Simulation summary

Within TASK, H interstitial defect in the vicinity of the orthorhombic HfO<sub>2</sub>(100)/a-SiO<sub>2</sub> interface (on the a-SiO<sub>2</sub> side, 6.4 Å from interface 1, bonds: 1 O at charge +1, 1 Si at charge -1) (remark: one site in one model; a metastable level in HSE06; the H stays a proton, with its electrons on the stack's own atoms; its depth differs with its charge; the same calculation in HSE06 missed its lab check) is found to have a defect charge transition energy (0/-1) above the valence band edge of orthorhombic HfO<sub>2</sub> of 3.32 eV. an m-Hf<sub>0.5</sub>Zr<sub>0.5</sub>O<sub>2</sub> (111) slab in vacuum (P21/c, 6 cation layers) (La-doped on Hf sites, 2 La and 1 O vacancy per 49 Å² cell, Hf and Zr alternating by plane, bare, dopants in the outermost cation layer) was studied in LDA on r2SCAN+rVV10 geometries (remark: not checked against measurements), where its La dissolution energy from hexagonal-phase La<sub>2</sub>O<sub>3</sub>, with monoclinic HfO<sub>2</sub> as by-product equals -0.801 eV per La and its ΔE<sub>vac</sub>(doped) − ΔE<sub>vac</sub>(undoped) with ΔE<sub>vac</sub> taken as dopant-side face minus far face equals -0.58 eV.